Computed values

With r²SCAN and HSE06, we obtain for Ag2PtF8 in C2/m, monoclinic a centre of the most intense infrared absorption band of 565 cm⁻¹, an infrared intensity I_IR of the strongest IR-active phonon of 600 km/mol, a total infrared absorption intensity of 2261 km/mol and a largest ω_LO among the polar modes of 613 cm⁻¹.
Calculations on EuCuSeF in P4/nmm, tetragonal with r²SCAN and HSE06 yield a centre of the most intense infrared absorption band of 288 cm⁻¹, an infrared intensity I_IR of the strongest IR-active phonon of 326 km/mol, a total infrared absorption intensity of 909 km/mol and a largest ω_LO among the polar modes of 377 cm⁻¹.
With r2SCAN, we obtain for MgSn2F6 in P2_1/c, monoclinic a centre of the most intense infrared absorption band of 441 cm⁻¹, an infrared intensity I_IR of the strongest IR-active phonon of 533 km/mol, a total infrared absorption intensity of 2508 km/mol and a largest ω_LO among the polar modes of 532 cm⁻¹.
With r2SCAN, we obtain for thallium pyrovanadate in P-3m1, trigonal a centre of the most intense infrared absorption band of 804 cm⁻¹, an infrared intensity I_IR of the strongest IR-active phonon of 7737 km/mol, a total infrared absorption intensity of 12064 km/mol and a largest ω_LO among the polar modes of 902 cm⁻¹.
With r2SCAN, we obtain for CaTiN2 in Pmmn a centre of the most intense infrared absorption band of 490 cm⁻¹, an infrared intensity I_IR of the strongest IR-active phonon of 2367 km/mol, a total infrared absorption intensity of 7627 km/mol and a largest ω_LO among the polar modes of 875 cm⁻¹.
With r²SCAN+rVV10 and r²SCAN, we obtain for Ba2MgBiSb in Cmc21 a centre of the most intense infrared absorption band of 222 cm⁻¹, an infrared intensity I_IR of the strongest IR-active phonon of 198 km/mol, a total infrared absorption intensity of 1009 km/mol and a largest ω_LO among the polar modes of 236 cm⁻¹.
Calculations on Sr2(SO3)(SO4) in Cm, monoclinic with r2SCAN yield a centre of the most intense infrared absorption band of 945 cm⁻¹, an infrared intensity I_IR of the strongest IR-active phonon of 909 km/mol, a total infrared absorption intensity of 5832 km/mol and a largest ω_LO among the polar modes of 1182 cm⁻¹.
Calculations on (H3O)LiSO4 in Pna21 with r2SCAN yield a centre of the most intense infrared absorption band of 2552 cm⁻¹, an infrared intensity I_IR of the strongest IR-active phonon of 3086 km/mol, a total infrared absorption intensity of 14400 km/mol and a largest ω_LO among the polar modes of 3019 cm⁻¹.
With r²SCAN+U and HSE06, we obtain for CuCrV4O12 in C2, monoclinic a centre of the most intense infrared absorption band of 670 cm⁻¹, an infrared intensity I_IR of the strongest IR-active phonon of 8651 km/mol, a total infrared absorption intensity of 21341 km/mol and a largest ω_LO among the polar modes of 977 cm⁻¹.
With r2SCAN, we obtain for DyNiSb in F-43m, cubic a centre of the most intense infrared absorption band of 174 cm⁻¹, an infrared intensity I_IR of the strongest IR-active phonon of 331 km/mol, a total infrared absorption intensity of 335 km/mol and a largest ω_LO among the polar modes of 189 cm⁻¹.
With r2SCAN, we obtain for CdAl4O7 in C2/c, monoclinic a centre of the most intense infrared absorption band of 759 cm⁻¹, an infrared intensity I_IR of the strongest IR-active phonon of 1257 km/mol, a total infrared absorption intensity of 7801 km/mol and a largest ω_LO among the polar modes of 988 cm⁻¹.
Calculations on CsMnCl3 in Pm-3m with r²SCAN+U+rVV10 and HSE06 yield a centre of the most intense infrared absorption band of 117 cm⁻¹, an infrared intensity I_IR of the strongest IR-active phonon of 518 km/mol, a total infrared absorption intensity of 917 km/mol and a largest ω_LO among the polar modes of 276 cm⁻¹.
With r2SCAN, we obtain for sodium ethanedioate in P2_1/c, monoclinic a centre of the most intense infrared absorption band of 1642 cm⁻¹, an infrared intensity I_IR of the strongest IR-active phonon of 1506 km/mol, a total infrared absorption intensity of 3034 km/mol and a largest ω_LO among the polar modes of 1742 cm⁻¹.
Calculations on Ba3SrSn4O12 in Pmmm with r2SCAN yield a centre of the most intense infrared absorption band of 247 cm⁻¹, an infrared intensity I_IR of the strongest IR-active phonon of 2459 km/mol, a total infrared absorption intensity of 15873 km/mol and a largest ω_LO among the polar modes of 755 cm⁻¹.
With r2SCAN, we obtain for Sr3Sc2O5Se in P4/mmm, tetragonal a centre of the most intense infrared absorption band of 316 cm⁻¹, an infrared intensity I_IR of the strongest IR-active phonon of 3032 km/mol, a total infrared absorption intensity of 10003 km/mol and a largest ω_LO among the polar modes of 811 cm⁻¹.
Calculations on Cu2In2TeS3 in C2, monoclinic with r2SCAN yield a centre of the most intense infrared absorption band of 302 cm⁻¹, an infrared intensity I_IR of the strongest IR-active phonon of 318 km/mol, a total infrared absorption intensity of 1914 km/mol and a largest ω_LO among the polar modes of 322 cm⁻¹.
With r²SCAN+U and HSE06, we obtain for Na2Li3FeO4 in Pnnm, orthorhombic a centre of the most intense infrared absorption band of 656 cm⁻¹, an infrared intensity I_IR of the strongest IR-active phonon of 769 km/mol, a total infrared absorption intensity of 4330 km/mol and a largest ω_LO among the polar modes of 779 cm⁻¹.
Calculations on CdI2-type silicon(IV) sulfide with r²SCAN+rVV10 and r²SCAN yield a centre of the most intense infrared absorption band of 353 cm⁻¹, an infrared intensity I_IR of the strongest IR-active phonon of 1787 km/mol, a total infrared absorption intensity of 1878 km/mol and a largest ω_LO among the polar modes of 592 cm⁻¹.
Calculations on sulvanite copper niobium sulfide with r2SCAN yield a centre of the most intense infrared absorption band of 433 cm⁻¹, an infrared intensity I_IR of the strongest IR-active phonon of 508 km/mol, a total infrared absorption intensity of 522 km/mol and a largest ω_LO among the polar modes of 442 cm⁻¹.
Calculations on ZrSnO4 in I-4m2, tetragonal with r2SCAN yield a centre of the most intense infrared absorption band of 522 cm⁻¹, an infrared intensity I_IR of the strongest IR-active phonon of 3572 km/mol, a total infrared absorption intensity of 6171 km/mol and a largest ω_LO among the polar modes of 770 cm⁻¹.
Calculations on Ba(BF4)F in Pmn2_1, orthorhombic with r2SCAN yield a centre of the most intense infrared absorption band of 980 cm⁻¹, an infrared intensity I_IR of the strongest IR-active phonon of 729 km/mol, a total infrared absorption intensity of 2714 km/mol and a largest ω_LO among the polar modes of 1245 cm⁻¹.
Calculations on barium hexafluorostannate in R-3, rhombohedral with r2SCAN yield a centre of the most intense infrared absorption band of 531 cm⁻¹, an infrared intensity I_IR of the strongest IR-active phonon of 605 km/mol, a total infrared absorption intensity of 1663 km/mol and a largest ω_LO among the polar modes of 602 cm⁻¹.
Calculations on K2MnF5·H2O in P2_1/m, monoclinic with r²SCAN+U and HSE06 yield a centre of the most intense infrared absorption band of 3590 cm⁻¹, an infrared intensity I_IR of the strongest IR-active phonon of 982 km/mol, a total infrared absorption intensity of 3887 km/mol and a largest ω_LO among the polar modes of 3613 cm⁻¹.
Calculations on MnCrTi(PO4)3 in R3c, rhombohedral with r²SCAN+U and HSE06 yield a centre of the most intense infrared absorption band of 927 cm⁻¹, an infrared intensity I_IR of the strongest IR-active phonon of 4413 km/mol, a total infrared absorption intensity of 21293 km/mol and a largest ω_LO among the polar modes of 1281 cm⁻¹.
Calculations on AgAlCr4S8 in F-43m with r²SCAN and PBEsol+U yield a centre of the most intense infrared absorption band of 397 cm⁻¹, an infrared intensity I_IR of the strongest IR-active phonon of 1983 km/mol, a total infrared absorption intensity of 4216 km/mol and a largest ω_LO among the polar modes of 419 cm⁻¹.
With r²SCAN+U and PBEsol+U, we obtain for ZnNiSnO4 in Imma, orthorhombic a centre of the most intense infrared absorption band of 406 cm⁻¹, an infrared intensity I_IR of the strongest IR-active phonon of 1278 km/mol, a total infrared absorption intensity of 3786 km/mol and a largest ω_LO among the polar modes of 667 cm⁻¹.
Calculations on CaLaMgNbO6 in Cm with r2SCAN yield a centre of the most intense infrared absorption band of 277 cm⁻¹, an infrared intensity I_IR of the strongest IR-active phonon of 1623 km/mol, a total infrared absorption intensity of 10642 km/mol and a largest ω_LO among the polar modes of 775 cm⁻¹.
With r²SCAN+U and HSE06, we obtain for CuMnSbO6 in P4_2nm, tetragonal a centre of the most intense infrared absorption band of 514 cm⁻¹, an infrared intensity I_IR of the strongest IR-active phonon of 2581 km/mol, a total infrared absorption intensity of 9041 km/mol and a largest ω_LO among the polar modes of 767 cm⁻¹.
Calculations on AgCd2AlTe4 in I-42m with r²SCAN+rVV10 and r²SCAN yield a centre of the most intense infrared absorption band of 304 cm⁻¹, an infrared intensity I_IR of the strongest IR-active phonon of 537 km/mol, a total infrared absorption intensity of 1311 km/mol and a largest ω_LO among the polar modes of 316 cm⁻¹.
Calculations on manganic fluoride in C2/c, monoclinic with r²SCAN+U and HSE06 yield a centre of the most intense infrared absorption band of 523 cm⁻¹, an infrared intensity I_IR of the strongest IR-active phonon of 431 km/mol, a total infrared absorption intensity of 1578 km/mol and a largest ω_LO among the polar modes of 718 cm⁻¹.
Calculations on IrTaO4 in I4_1md, tetragonal with r2SCAN yield a centre of the most intense infrared absorption band of 449 cm⁻¹, an infrared intensity I_IR of the strongest IR-active phonon of 1042 km/mol, a total infrared absorption intensity of 5611 km/mol and a largest ω_LO among the polar modes of 837 cm⁻¹.
Calculations on Al4SiC4 in P63mc with r2SCAN yield a centre of the most intense infrared absorption band of 476 cm⁻¹, an infrared intensity I_IR of the strongest IR-active phonon of 3408 km/mol, a total infrared absorption intensity of 13571 km/mol and a largest ω_LO among the polar modes of 913 cm⁻¹.